DFT results

Task: estimate the HSE06 result for LaPt₄Zn (F-43m).
Answer: density of states within about 0.4 eV of the Fermi level 0.290 states/eV per atom

Task: estimate the PET-OMat-S (machine-learned potential) result for Al₄CuNi₂ (R3m).
Answer: lowest optical phonon at the zone centre (negative if imaginary) 51.66 cm⁻¹

Q: What does PBEsol give for Fe₂ScV (P4/mmm)?
A: The formation energy is -0.20 eV per atom.

Task: estimate the r2SCAN result for the (001) surface plane of AlPd₂ (I4/mmm) (14.8 Å film) (remark: doubtful).
Answer: density of states within about 0.2 eV of the Fermi level 0.347 states/eV per atom

Task: estimate the r2SCAN result for a thin film exposing the (100) face of IrSiZr (about 13 Å thick, with Pb for the outermost Si).
Answer: work function 4.14 eV

Task: estimate the PBEsol result for a neutral vacancy on the nickel sublattice (V_Ni) in InMg₂Ni₃ (P6₃/mmc) (36-atom cell, from the pure elements).
Answer: formation energy 1.14 eV

Task: estimate the optB88-vdW result for a neutral Hf vacancy in MgHf2C (P63/mmc) (32-atom cell, from the pure elements) (remark: doubtful: it includes the strain energy of another functional's geometry).
Answer: formation energy 4.11 eV

Q: What does r²SCAN+rVV10+SOC give for gold substituting for platinum (Au_Pt) in Hf₂NiPtSi₂ (R3m) (1 in 4)?
A: The substitution energy is 2.14 eV.

Q: What does r²SCAN+SOC give for tin substituting for germanium (Sn_Ge) in wurtzstannite Cu₂GeHgS₄ (1 in 4) (remark: doubtful: it includes the strain energy of another functional's geometry)?
A: The substitution energy is 0.04 eV.

Q: What does r²SCAN+rVV10 give for Mo2SSe3 (Pm)?
A: The calculated band gap is 0.00 eV.

Task: estimate the r2SCAN result for In2S3 (Cm).
Answer: lattice constant a 6.856 Å, lattice constant b 12.07 Å and lattice constant c 3.969 Å

Q: What does r2SCAN give for hafnium substituting for tantalum (Hf_Ta) in K₂NbO₆Ta (Cm) (1 in 4) (remark: doubtful: the moment doesn't fit the electron count, so bands are partly filled on this k-mesh)?
A: The net spin moment of the cell is 0.555 μB and the largest spin moment on one atom is 0.042 μB.